Au5Cu3 [P4/mmm], (110) surface, 4.0 Å film | r2SCAN | WF: 5.14 eV
BaSrCu2O8 [P1] | SevenNet-0 (machine-learned potential) (remark: doubtful: it relaxed to a cell whose proportions differ from the given one's by over 8%) | G_VRH: 15.53 GPa | isotropic Young's modulus in the Voigt–Reuss–Hill (VRH) scheme: 41.87 GPa | maximum zone-centre phonon frequency ω_max of the modelled cell: 1056 1/cm | Poisson's ratio (Hill): 0.348 | longitudinal wave velocity of the polycrystalline aggregate: 3.822 km s⁻¹ | polycrystalline transverse sound velocity: 1.845 km s⁻¹
Rb2NaAlH6 [Fm-3m] | r2SCAN | lattice parameter a: 8.273 Å
Zn6S5Se [C2], neutral selenium antisite on the sulfur site (site 1 of 3), 36 atoms per supercell, pure elements as reference | r2SCAN | defect formation energy: 0.34 eV
Cs2AgPbBr6 [I4/m] | LDA | N(E) within ~0.4 eV of E_F: 0.150 states/eV per atom
Ga2Al2P3Sb [Amm2], neutral gallium vacancy (next to 2 P and 2 Sb), 32 atoms per supercell, pure elements as reference | PBEsol | defect formation energy: 1.91 eV
In8TeS2Se5 [Pm], two-dimensional structure, 2-layer | r²SCAN+D3(BJ) | cleavage energy: 0.27 J m⁻²
Pd2ZnIn2, (100)-cut slab, around 10 Å in thickness, indices relative to the ordered structure's axes, outermost In exchanged for Mg | PBEsol | N(E) within ~0.2 eV of E_F: 0.320 states/eV per atom
MgScRhPd(110) slab [F-43m], 4.5 Å thin film | PBEsol | WF: 3.93 eV
SrSn2Te3(010) slab [C2/m], 13.7 Å thin film | r²SCAN+SOC | calculated lowest direct bandgap: 0.320 eV
CoSeBr [C2/m], two-dimensional structure, 1L | rVV10 | cleavage energy: 0.38 J m⁻²
titanium orthosilicate(100) slab [P-421m], 10.9 Å thin film | HSE12 | electron affinity: 4.99 eV
NbSiSe [P4/nmm] | r²SCAN+D3(BJ)-ATM | N(E) within ~0.4 eV of E_F: 0.383 states/eV per atom
Co2Ni3Al2 [C2/m] | MEAM (force field) | G_VRH: 64.64 GPa | isotropic Young's modulus in the Voigt–Reuss–Hill (VRH) scheme: 173.2 GPa | Poisson's ratio (Hill): 0.339 | longitudinal wave velocity of the polycrystalline aggregate: 6.126 km s⁻¹ | polycrystalline transverse sound velocity: 3.020 km s⁻¹ | Debye temperature (elastic): 445.4 K
LaRuGe [P4/nmm], neutral hydrogen in an interstitial position, periodic cell with 24 atoms | PBEsol | N(E) within ~0.4 eV of E_F: 0.664 states/eV per atom
hexagonal Gd2O2S [P-3m1] | HSE06 | net magnetization: 2.80 μB per atom